Within HSE06 hybrid DFT, Al3 Ir2 La1 in P6/mmm, hexagonal is found to have an electronic density of states near the Fermi level (within about 0.4 eV) of 0.364 states/eV per atom.

The Au_Si defect in beta1-trinickel silicide (doped with 25% gold) was studied in HSE06 hybrid DFT, where its electronic density of states near the Fermi level (within about 0.4 eV) equals 0.367 states/eV per atom, its spin polarization near the Fermi level equals -25.54 %, its net magnetic moment of the simulation cell (spin only) equals 6.602 μB and its largest atomic spin magnetic moment equals 0.639 μB.

Within r2SCAN meta-GGA, Co15 Ir8 Mn1 W8 in Cm, monoclinic is found to have an electronic density of states near the Fermi level (within about 0.4 eV) of 0.569 states/eV per atom, a spin polarization near the Fermi level of 0.45 % and a largest atomic spin magnetic moment of 3.203 μB.

Within r2SCAN meta-GGA, Au substituting for Zn in BaSrPd2Zn2 in P-3m1 (1 in 8) (remark: doubtful) is found to have an electronic density of states near the Fermi level (within about 0.4 eV) of 0.386 states/eV per atom.

Within r2SCAN+D3(BJ)-ATM, Ag substituting for Ti in TiAl2 in Cmmm (8.33% Ag) is found to have an electronic density of states near the Fermi level (within about 0.4 eV) of 0.446 states/eV per atom.

Within r2SCAN+SOC, V3WRu2 in Cmmm is found to have an electronic density of states near the Fermi level (within about 0.4 eV) of 0.913 states/eV per atom.

Within DFT (PBEsol), Ag substituting for Pd (13-fold site) in Pd2Bi in P-62m (1 in 18) is found to have an electronic density of states near the Fermi level (within about 0.4 eV) of 0.482 states/eV per atom.

Within rVV10+SOC, HfPd5Zn in P4/mmm is found to have an electronic density of states near the Fermi level (within about 0.4 eV) of 0.577 states/eV per atom.

The Si_C defect (site 2 of 4) in C7 Mo5 W2 in P6̄m2, hexagonal (doped with 4.76% silicon) was studied in r2SCAN meta-GGA, where its electronic density of states near the Fermi level (within about 0.4 eV) equals 0.218 states/eV per atom.

Within HSE06 hybrid DFT, the Bi_Sn defect (5-fold site) in Au1 La1 Ni1 Sn2 in Cmme, orthorhombic (1/12 substitution) is found to have an electronic density of states near the Fermi level (within about 0.4 eV) of 0.313 states/eV per atom.

Within r2SCAN meta-GGA, the As_Al defect in vanadium aluminum carbide MAX phase in P6₃/mmc, hexagonal (1/8 substitution) is found to have an electronic density of states near the Fermi level (within about 0.4 eV) of 0.561 states/eV per atom.

The Ni_Bi⁰ defect in Bi1 In2 Ni2 in P3m1, trigonal (30-site supercell) was studied in r2SCAN meta-GGA, where its electronic density of states near the Fermi level (within about 0.4 eV) equals 0.480 states/eV per atom.

La1 P1 Rh1 in I4₁md, tetragonal was studied in DFT (PBEsol), where its electronic density of states near the Fermi level (within about 0.4 eV) equals 0.580 states/eV per atom.

Within MS1, the Al_Ga defect in Ga1 La3 in P6₃/mmc, hexagonal (1/6 substitution) is found to have an electronic density of states near the Fermi level (within about 0.4 eV) of 1.003 states/eV per atom.

The V_Se⁰ defect (site 1 of 2) in As1 Sc5 Se4 in Immm, orthorhombic (30-site supercell) was studied in r2SCAN+D3(BJ)-ATM+SOC, where its electronic density of states near the Fermi level (within about 0.4 eV) equals 0.560 states/eV per atom.

Within DFT (PBEsol), the K_Ta defect (6-fold site) in tantalum nitride in P6̄2m, hexagonal (1/18 substitution) is found to have an electronic density of states near the Fermi level (within about 0.4 eV) of 0.184 states/eV per atom.

Within DFT (PBEsol), a neutral Ca-on-Ga antisite in Ca5InGa2 in Fmmm (32-atom cell) is found to have an electronic density of states near the Fermi level (within about 0.4 eV) of 0.812 states/eV per atom.

Al3 Cu2 Ni1 Y3 in P6̄2m, hexagonal was studied in r2SCAN meta-GGA, where its electronic density of states near the Fermi level (within about 0.4 eV) equals 0.690 states/eV per atom.

Within HSE03, the Cᵢ⁰ defect in Ta1 V2 W3 in P4/mmm, tetragonal (24-site supercell) is found to have an electronic density of states near the Fermi level (within about 0.4 eV) of 0.589 states/eV per atom.

Within HSE06 hybrid DFT, the V_C⁰ defect (site 3 of 3) in C4 O1 Zr8 in P4̄m2, tetragonal (26-site supercell) is found to have an electronic density of states near the Fermi level (within about 0.4 eV) of 0.432 states/eV per atom.

Rh5 W1 in Amm2, orthorhombic was studied in r2SCAN+SOC, where its electronic density of states near the Fermi level (within about 0.4 eV) equals 1.012 states/eV per atom.

Within optB86b-vdW, the Liᵢ⁰ defect in B4 Ga1 P5 in R3m, rhombohedral (30-site supercell) is found to have an electronic density of states near the Fermi level (within about 0.4 eV) of 0.144 states/eV per atom.

The Zr_V defect (site 1 of 3) in Nb1 Ni1 V1 in Amm2, orthorhombic (1/12 substitution) was studied in HSE03, where its electronic density of states near the Fermi level (within about 0.4 eV) equals 0.845 states/eV per atom.

Within r2SCAN+rVV10, the Oᵢ⁰ defect in Hg1 Sb2 in P3̄m1, trigonal (27-site supercell) is found to have an electronic density of states near the Fermi level (within about 0.4 eV) of 0.274 states/eV per atom.